First-principles data

SiH2(NHtBu)2 adsorbed on Mo(110), with half a layer of O in threefold hollows (2×1), coverage 0.55 per nm², reacted: split into SiC8H21N2 (on O) and H (on Mo), 1 Si-H bond opened / r²SCAN+rVV10 (remark: not checked against measurements; other products may be lower) / reactive adsorption energy relative to the gas-phase molecule (negative = exothermic) -2.53 eV
(110) face of alpha-PdCl2, reaction Pd(PMe3)* + 2 Cl* → Pd vacancy + PdCl2(PMe3)(g) at a top Pd atom (originally bonded to 4 Cl), periodic surface cell, 1.55 nm² in area / rev-vdW-DF2//r²SCAN+rVV10 (remark: not checked against measurements) / energy to desorb the etch product 2.94 eV
polar o-phase of Hf0.5Zr0.5O2 (Pca2_1) with Si substituting 6.25% of the cations and 3.12% of the O sites left vacant without charge compensation, fully relaxed, one Hf15Zr15Si2O62 special quasirandom structure (SQS), single-domain, x_1 along the long axis and x_3 along P, with P referenced to fluorite / LDA (remark: not checked against measurements; functionals disagree widely) / piezoelectric stress coefficient e33 -1.25 C/m2
an extra Al atom in amorphous SiOₓ with x = 1.5, charge 0, mean over cells' lowest sites / r2SCAN (remark: not checked against measurements; the glass is a bond-switching model) / E_sol vs. bulk Al 1.35 eV / solution energy relative to a free aluminum atom -2.24 eV
cubic W (space group Pm-3n), Ru impurity / optB86b-vdW on r²SCAN geometries (remark: the same calculation in r2SCAN missed its lab check on differences between solutes) / equilibrium activation energy for diffusion by the vacancy mechanism, relative to its most stable site 6.40 eV
bare (100) face of TiN, reaction Ru(EtCp)(dmpd) → C14H19Ru* + H* (by C-H scission, on the surface's metal atoms; Ru(EtCp)(dmpd) = (2,4-dimethylpentadienyl)(ethylcyclopentadienyl)ruthenium), 1.16 nm² periodic slab, gas held at 10 Pa / transition-state theory on rev-vdW-DF2//r²SCAN+rVV10 (remark: this method missed its lab check on sticking probabilities; assumes that the H is carried off; its electronic state is in doubt) / base-10 logarithm of the per-site net rate in s⁻¹ at 150 °C, assuming no competing reactions -9.1 / base-10 logarithm of the per-site net rate in s⁻¹ at 250 °C, assuming no competing reactions -7.7 / base-10 logarithm of the per-site net rate in s⁻¹ at 350 °C, assuming no competing reactions -6.6 / base-10 logarithm of the per-site net rate in s⁻¹ at 450 °C, assuming no competing reactions -5.8
gas-phase reaction [AlFCl2]2 → 2 AlFCl2 / r²SCAN-D4//PBE0-D3(BJ) / ΔH_diss(298 K) 193.8 kJ/mol
iodine loss from adsorbed SiHI2 (SiHI2* → SiHI* + I*) on the Mo/Si-terminated (110) slab of tetragonal MoSi2 / rev-vdW-DF2 (remark: not checked against measurements) / Δ_rE for separately adsorbed species 0.15 eV
slab model of the monoclinic ZrO2 (-101) surface (P21/c, free-standing, 8 cation layers), each surface carrying 1 added HF per 35 Å² / r²SCAN+rVV10 (remark: not checked against measurements) / tensile (+) or compressive (−) surface stress along the cell's 5.23 Å axis 0.58 N/m / transverse surface stress (90° to the 5.23 Å cell axis, tensile > 0) 2.15 N/m / unsigned shear surface stress along the cell's 5.23 Å side 0.01 N/m
Al adatom on freestanding 1H-MoS2 (monolayer) with a triple S-column vacancy around one ring, as-landed position, N_sheet = 75 with PBC / r²SCAN+rVV10 / ε_HOMO relative to E_vac on the atom's side -5.74 eV / ε_LUMO relative to E_vac on the atom's side -5.31 eV
an O vacancy in a stack of amorphous SiO2 between Mo(110) electrodes with 1.8 more O per nm², 1.7 Å from the electrode's outer plane at interface 1, at a site bonded to 2 Mo + 1 Si, 8.9×10¹³ per cm² / LAK (remark: one site in one model; only metastable here; includes a wider rearrangement of the stack; not checked against measurements) / E_f(E_F,electrode) relative to molecular O2 4.40 eV / ΔE_scav for O from this site to an interstitial position in the bulk-like part of the electrode (< 0 favourable) 3.38 eV / relocation energy of oxygen from this site to the nearest interface (negative if favorable) 0.33 eV
gaseous CuCp(C2Me2), C2Me2: 2-butyne / PBE0-D3(BJ) / permanent dipole moment 3.38 D / HOMO energy level -5.37 eV / theoretical E_gap (HOMO-LUMO) 5.04 eV / ZPE 443.6 kJ/mol / molar entropy under standard conditions of pressure, 298 K 458 J/(mol K) / harmonic IR peak position of the most intense band 786 1/cm
Ge-substituted polar orthorhombic ZrO2 (6.25% of cation sites) with plane-by-plane dopant filling of adjacent cation planes normal to the Pca2_1 c axis, Zr30Ge2O64 supercell, cell shape and volume relaxed to zero stress / HSE06 (remark: not checked against measurements) / cell length a 5.302 Å / lattice constant b 5.046 Å / lattice constant c 5.065 Å
α-cristobalite SiO2(101) with 4.9 single silanols per nm², surface O atom (bonded to H and Si, and to Ga of the adsorbate; 0.1 Å below the adsorbate-free surface's top heavy atom) beside the adsorbed product of the step O-GaMe2* + H2O → O-GaMe(OH)* + CH4 (earlier: GaMe3 binds at O-H and loses Me as CH4), coverage 0.61 per nm² / r²SCAN+rVV10 (remark: the product may have lower forms) / interatomic distance between bonded O and H atoms 0.97 Å / interatomic distance between bonded O and Si atoms 1.67 Å / bond length between surface O and adsorbate Ga 2.16 Å
dimerized (100) surface of Si0.5Ge0.5 with (2×1) periodicity and one hydrogen atom adsorbed on each dimer atom, F atom (in F2N; bonded to N; one of 2 alike) of reacted NF3 (split into F2N (on Ge) and F (on Si)), θ = 0.82 nm⁻² / r²SCAN ΔSCF on r²SCAN+rVV10 geometries (remark: not checked against measurements; one random arrangement of the alloy; other products may be lower) / initial-state component of the F 1s binding energy shift with respect to F bound to N in gaseous NF3 -1.78 eV
bromellite (BeO), O vacancy, uncharged defects, mean over crystal directions / PBEsol (partly with r²SCAN force constants) + T-matrix and Boltzmann transport (remark: the same calculation in r2SCAN missed its lab check; a lower structure may have been missed; this charge state may not be the stable one) / phonon thermal conductivity at room temperature and a defect density of 1 × 10¹⁷ cm⁻³ 371 W m-1 K-1 / κ_lat(300 K) at a defect concentration of 1×10¹⁸ cm⁻³ 369 W m-1 K-1 / phonon contribution to the thermal conductivity at room temperature with 1 × 10¹⁹ defects per cm³ 348 W m-1 K-1 / κ_latt(300 K) at a defect concentration of 1×10²⁰ cm⁻³ 243 W m-1 K-1 / phonon heat conductivity for 1 × 10²¹ defects per cubic centimeter at room temperature 105 W m-1 K-1
Langmuir–Hinshelwood step Zn(C2H5)(a) + H(a) → Zn(a) + C2H6(a) on the (0001) face of Ru / rev-vdW-DF2 (remark: this method missed its lab check) / ΔE‡ from the separately adsorbed reactants 1.32 eV
ruthenium ad-atom on a single freestanding sheet of 2H-phase MoS2 / rev-vdW-DF2 (remark: not checked against measurements) / binding energy of the free neutral atom to the sheet (positive if bound) 3.20 eV
HfZrO4 (space group Pc), interstitial H next to interstitial O, polar orthorhombic phase, Hf and Zr in alternate (001) planes, charge -1, at a 3-fold site of O, C1 symmetry, local vibrational mode: the highest of 3 found about its light atoms, mainly a stretch of O-H / PBEsol at r²SCAN's lattice (remark: further local modes may be missing; rough, as the stretch pulls hard on its neighbours) / harm. freq. 2949 1/cm
tetragonal Hf2Si (space group I4/mcm), structure optimized with r2SCAN / HSE06 / average carrier speed at the Fermi level 6.34 ×10⁵ m/s
amorphous phase of In-Ga-Zn-O with 3:1:2 cation stoichiometry, In atom (bonded to 5 O; to 4 O without the defect; 3.71 Å from the defect) at an O vacancy holding one H (charge +1; as H on metal; the missing O was bonded to 3 In; nearest metals In at 2.0 Å, In at 2.3 Å, In at 2.5 Å, Zn at 3.6 Å and In at 3.7 Å) / HSE06 on r²SCAN geometries (remark: such values missed their lab check, which had only other elements; a learned potential made the glass; the sign means little, as η is near 1) / quadrupole coupling constant C_Q of ¹¹⁵In 117 MHz
β-Si3N4, Cr-for-Si substitution, spin state with total moment 2 μB for defect charge 0 and 3 μB for defect charge -1 / DD-r²SCAN + one-dimensional multiphonon theory with HSE06 coupling (remark: from an extrapolated curve; other routes probably dominate; depends on where the coupling is taken; such values missed their lab check badly, and real capture can be far faster) / direct multiphonon hole capture cross-section at room temperature, charge state -1 7.2e-23 cm²
gaseous IrCp(CO) / ωB97M-V//ωB97X-D3(BJ) (remark: the singlet is spin-contaminated, so the true gap may be twice this; strong spin-orbit coupling is left out) / singlet–triplet energy difference (singlet minus triplet) 9.7 kJ/mol
Pd(111) slab with a single Zn-for-Pd substitution at 2.3 Å depth / BEEF-vdW on rescaled rev-vdW-DF2 geometries (remark: the same calculation in rev-vdW-DF2 missed its lab check on pure metals) / substitutional formation energy E_form (Zn supplied by solid zinc, Pd removed to solid palladium) -1.58 eV / seg. energy (ref. like site at depth 4.5 Å, negative favors this site) -0.08 eV
Al-terminated RuAl(100) with one Al atom in the surface plane replaced by Zr / RPBE on rescaled rev-vdW-DF2 geometries (remark: the same calculation in rev-vdW-DF2 missed its lab check on pure metals) / substitutional formation energy E_form (Zr supplied by solid zirconium, Al removed to solid aluminum) -0.13 eV / seg. energy (ref. like site at depth 5.8 Å, negative favors this site) -0.06 eV
gaseous Rh(SiH3)(CO), name: carbonyl(silyl)rhodium / binary-encounter-Bethe (BEB) theory on Hartree-Fock orbitals with an ωB97M-V threshold (remark: not checked against measurements; Hartree-Fock's electronic state may differ from DFT's) / ionization rate constant K_iz for Maxwellian electrons at T_e = 2 eV 5.4e-16 m³/s / ionization rate constant K_iz for Maxwellian electrons at T_e = 3 eV 3.6e-15 m³/s / ionization rate constant K_iz for Maxwellian electrons at T_e = 5 eV 2e-14 m³/s / ionization rate constant K_iz for Maxwellian electrons at T_e = 10 eV 9.6e-14 m³/s
α-Al2O3, C-for-O substitution neighboring H at an interstitial site, charge -1, atom: C with 1 H at 1.08 Å and 4 Al at 1.88 to 1.97 Å, part of the defect / r2SCAN / QTAIM atomic charge of C in the ground state -2.10 e
a free-standing (101) film of 8 cation layers cut from polar orthorhombic (Pca21) HfO2, polar axis c, at +3% biaxial strain, with 1 × (OH⁻ added on the positive face and H⁺ added on the negative face) per 39 Å² cell / HSE06 on r²SCAN+rVV10 geometries (remark: not checked against measurements; sensitive to the arrangement of H; the k-mesh can miss a band edge) / EA (bulk band edge, positive polar face) 2.52 eV / bulk-referenced electron affinity (negative polarization face) 0.56 eV
reaction Ir(acac)(CO)2* → Ir(CH3C(O)CC(CH3)O)(CO)2* + H* on Ir(111) precovered with 5.6 CO per nm², 1.61 nm² cell, acac: acetylacetonate / harmonic transition-state theory on rev-vdW-DF2 (remark: this method missed its lab check on clean surfaces' barriers) / log10(k_1/s⁻¹), forward step, T = 200 °C 2.1 / log10(k_1/s⁻¹), forward step, T = 300 °C 3.9 / log10(k_1/s⁻¹), forward step, T = 400 °C 5.2 / log10 of the reverse rate coefficient in s⁻¹ per surface site at 300 °C, for unit coverages of the reacting species -0.8 / decadic logarithm of the reactive sticking coefficient at 300 °C in the absence of blocking by the layer 0.0
a-InGaZnO4 at a low density of 5.24 g/cm³, O atom (bonded to 2 In, 1 Ga and 1 Zn; 3.83 Å from the defect) at an O vacancy holding one H (charge -1; as H on metal; the missing O was bonded to 2 In and 1 Ga; nearest metals Ga at 1.8 Å, In at 2.2 Å, In at 2.5 Å, Ga at 3.2 Å and In at 3.5 Å) / HSE06 on r²SCAN geometries (remark: such values missed their lab check; a learned potential made the glass; metals trap two of the electrons, and in HSE06 such forms are almost never as stable as charge +1; includes a lasting rearrangement of the glass) / nuclear quadrupole coupling constant C_Q of ¹⁷O -2.94 MHz
bixbyite In2O3 (space group Ia-3), N-for-O substitution neighboring F at an interstitial site, charge -1, spin 1/2, about C1 symmetry, nucleus: In with 5 O at 2.12 to 2.27 Å and 1 F at 2.22 Å, 2.57 Å from the atom with the most spin / r²SCAN on HSE06 geometries (remark: a lower, rearranged state exists; the isotropic part lacks core polarization) / A_iso(¹¹⁵In) -218 MHz / anisotropic ¹¹⁵In hyperfine interaction constant b (A∥ = a + 2b) 10.6 MHz
abstraction reaction WBr5 + H → WBr4 + HBr in the gas phase / collision theory for hard spheres 5 Å across (remark: not checked against measurements; no saddle was found, and the real rate may be far lower) / log10 of an upper limit on the rate constant (cm³ molecule⁻¹ s⁻¹) at 100 °C in the high-pressure limit -8.7 / log10 of an upper limit on the rate constant (cm³ molecule⁻¹ s⁻¹) at 200 °C in the high-pressure limit -8.6 / log10 of an upper limit on the rate constant (cm³ molecule⁻¹ s⁻¹) at 300 °C in the high-pressure limit -8.6 / log10 of an upper limit on the rate constant (cm³ molecule⁻¹ s⁻¹) at 400 °C in the high-pressure limit -8.5